In$_3$NPAs (space group Cm) (+1.6% axial strain in the [001] direction) was studied in DFT-PBE, where its E$_{strain}$ equals 0.946 meV per atom and its longitudinal stress in uniaxial tension (+) or compression (−) equals 0.856 GPa. WAl5 (space group P6322) (+1.6% uniaxial strain along [0001], other dimensions held) was studied in EAM (force field), where its E$_{strain}$ equals 1.477 meV per atom and its longitudinal stress in uniaxial tension (+) or compression (−) equals 1.704 GPa. K2AgCoF6 (space group Fm-3m) (+1% biaxial strain in the (001) plane) was studied in PET-OMat-S (machine-learned potential), where its E$_{strain}$ equals 0.882 meV per atom and its average in-plane normal stress (+ tensile, − compressive) equals 0.890 GPa. Within PET-OMAD-S+D3(BJ) (machine-learned potential), Sr$_2$IrVO$_6$ (space group I4/m) (under biaxial strain of +1% in the (110) plane) is found to have an E$_{strain}$ of 2.536 meV per atom and an average in-plane normal stress (+ tensile, − compressive) of 3.597 GPa. Cu2InGaO4 (space group P2/m) (-2% uniaxial strain along [100]) was studied in PET-MAD-S 1.6 (machine-learned potential), where its E$_{strain}$ equals 2.654 meV per atom and its longitudinal stress in uniaxial tension (+) or compression (−) equals -3.480 GPa. PaOBr3 (space group C2/m) (+1.2% shear strain between [100] and [010]) was studied in rVV10, where its E$_{strain}$ equals 0.076 meV per atom and its stress in shear equals 0.067 GPa. Within DFT-PBEsol, GaAlN$_2$ (space group R3m) (under biaxial strain of +1% in the (11$\bar{2}$0) plane) is found to have an E$_{strain}$ of 2.877 meV per atom and an average in-plane normal stress (+ tensile, − compressive) of 4.177 GPa. Within DFT-PBE, La$_5$YO$_9$ (space group P3m1) (sheared by +2.25% between the [0001] and [1$\bar{1}$00] axes) is found to have an E$_{strain}$ of 1.503 meV per atom and a stress in shear of 1.341 GPa. Within GFN1-xTB (tight binding), W$_2$SSe$_3$ (space group P3m1) (-1% axial strain in the [1$\bar{1}$00] direction) is found to have an E$_{strain}$ of 1.027 meV per atom and a longitudinal stress in uniaxial tension (+) or compression (−) of -1.850 GPa. MnP-type platinum silicide (biaxially strained by +2% in the (001) plane, cell otherwise fixed) was studied in SevenNet-0 (machine-learned potential), where its E$_{strain}$ equals 9.148 meV per atom and its average in-plane normal stress (+ tensile, − compressive) equals 4.170 GPa. Within SevenNet-0 (machine-learned potential), TiPdGe (space group P$\bar{6}$2m) (biaxially strained by -1.5% in the (0001) plane, cell otherwise fixed) is found to have an E$_{strain}$ of 6.400 meV per atom and an average in-plane normal stress (+ tensile, − compressive) of -4.430 GPa. rutile-type cobalt(II) fluoride (under biaxial strain of -2.4% in the (001) plane) was studied in PET-OMat-S (machine-learned potential), where its E$_{strain}$ equals 6.111 meV per atom and its average in-plane normal stress (+ tensile, − compressive) equals -3.461 GPa. Ru$_5$Si$_3$ (space group Pbam) (under biaxial strain of -0.8% in the (001) plane) was studied in PET-OMat-S (machine-learned potential), where its E$_{strain}$ equals 1.826 meV per atom and its average in-plane normal stress (+ tensile, − compressive) equals -2.832 GPa. lead zirconate (space group Amm2) (under biaxial strain of -3% in the (100) plane) was studied in DFT-PBE, where its E$_{strain}$ equals 22.86 meV per atom and its average in-plane normal stress (+ tensile, − compressive) equals -8.839 GPa. tungsten disulfide (space group P6$_3$/mmc) (under biaxial strain of +1% in the (0001) plane) was studied in vdW-DF-cx, where its E$_{strain}$ equals 3.215 meV per atom and its average in-plane normal stress (+ tensile, − compressive) equals 2.848 GPa. SnSi$_3$C$_4$ (space group P3m1) (under biaxial strain of +1.5% in the (0001) plane) was studied in GFN1-xTB (tight binding), where its E$_{strain}$ equals 7.883 meV per atom and its average in-plane normal stress (+ tensile, − compressive) equals 6.973 GPa.